First-principles data

transition-state theory with Eckart tunneling on ωB97M-V//ωB97X-D3(BJ) run on the gas-phase protolysis Sc(N(CH3)2)3 + N2H4 → Sc(N(CH3)2)2(NH2NH) + HN(CH3)2 (remark: this method missed its lab check on rates; in ωB97M-V at 300 °C it's limited by collisions, so only an upper bound; overstated, as the saddle lies below the reactants) finished: log10 of the reaction probability per collision (100 °C, high-pressure limit) = 0.0, log10 of the reaction probability per collision (200 °C, high-pressure limit) = 0.0, log10 of the reaction probability per collision (300 °C, high-pressure limit) = 0.0, log10 of the reaction probability per collision (400 °C, high-pressure limit) = -0.2
transition-state theory with Eckart tunneling on ωB97M-V//ωB97X-D3(BJ) run on the gas-phase oxidative addition Ir(hfac)(CO)2 + SiH4 → IrH(SiH3)(hfac)(CO)2, hfac: hexafluoroacetylacetonate (remark: this method missed its lab check on rates; may be far slower at low pressure) finished: log10 of the reaction probability per collision (100 °C, high-pressure limit) = -11.2, log10 of the reaction probability per collision (200 °C, high-pressure limit) = -9.7, log10 of the reaction probability per collision (300 °C, high-pressure limit) = -8.7, log10 of the reaction probability per collision (400 °C, high-pressure limit) = -7.9
transition-state theory with Eckart tunneling on ωB97M-V//ωB97X-D3(BJ) run on vapor-phase ligand metathesis of MoOF4 with BCl3 giving MoOClF3 and BCl2F (remark: not checked against measurements) finished: log10 of the reaction probability per collision (100 °C, high-pressure limit) = -6.7, log10 of the reaction probability per collision (200 °C, high-pressure limit) = -6.4, log10 of the reaction probability per collision (300 °C, high-pressure limit) = -6.2, log10 of the reaction probability per collision (400 °C, high-pressure limit) = -6.0
transition-state theory with Eckart tunneling on ωB97M-V//ωB97X-D3(BJ) run on gas-phase ligand exchange Ir(Me-amd)(CO)2 + AlCl3 → IrCl(CO)2 + Al(Me-amd)Cl2, Me-amd: N,N'-dimethylacetamidinate (remark: not checked against measurements; in ωB97M-V at 300 °C it's limited by collisions, so only an upper bound; overstated, as the saddle lies below the reactants; the pair may be trapped as a complex) finished: log10 of the reaction probability per collision (100 °C, high-pressure limit) = -0.1, log10 of the reaction probability per collision (200 °C, high-pressure limit) = -0.1, log10 of the reaction probability per collision (300 °C, high-pressure limit) = -0.1, log10 of the reaction probability per collision (400 °C, high-pressure limit) = -0.1
transition-state theory with Eckart tunneling on ωB97M-V//ωB97X-D3(BJ) run on gas-phase protolysis Ti(CH3)2Cp2 + HCl → Ti(CH3)Cp2Cl + CH4 (remark: this method missed its lab check on rates) finished: log10 of the reaction probability per collision (100 °C, high-pressure limit) = -7.2, log10 of the reaction probability per collision (200 °C, high-pressure limit) = -6.8, log10 of the reaction probability per collision (300 °C, high-pressure limit) = -6.5, log10 of the reaction probability per collision (400 °C, high-pressure limit) = -6.2
transition-state theory with Eckart tunneling on ωB97M-V//ωB97X-D3(BJ) run on the gas-phase ligand exchange Ti(N(CH3)2)2Cl2 + Si2H6 → TiH(N(CH3)2)2Cl + SiH3SiH2Cl (remark: not checked against measurements) finished: log10 of the reaction probability per collision (100 °C, high-pressure limit) = -22.6, log10 of the reaction probability per collision (200 °C, high-pressure limit) = -19.1, log10 of the reaction probability per collision (300 °C, high-pressure limit) = -16.8, log10 of the reaction probability per collision (400 °C, high-pressure limit) = -15.2
transition-state theory with Eckart tunneling on ωB97M-V//ωB97X-D3(BJ) run on vapor-phase ligand metathesis of NbH3F2 with SiH4 giving NbH4F and SiH3F (remark: not checked against measurements) finished: log10 of the reaction probability per collision (100 °C, high-pressure limit) = -17.1, log10 of the reaction probability per collision (200 °C, high-pressure limit) = -14.4, log10 of the reaction probability per collision (300 °C, high-pressure limit) = -12.6, log10 of the reaction probability per collision (400 °C, high-pressure limit) = -11.4
transition-state theory with Eckart tunneling on ωB97M-V//ωB97X-D3(BJ) run on oxidative addition of CH3OH to Rh(hfac)(CO) in the gas phase, giving RhH(CH3O)(hfac)(CO), hfac: hexafluoroacetylacetonate (remark: this method missed its lab check on rates; may be far slower at low pressure) finished: log10 of the reaction probability per collision (100 °C, high-pressure limit) = -7.9, log10 of the reaction probability per collision (200 °C, high-pressure limit) = -7.5, log10 of the reaction probability per collision (300 °C, high-pressure limit) = -7.1, log10 of the reaction probability per collision (400 °C, high-pressure limit) = -6.9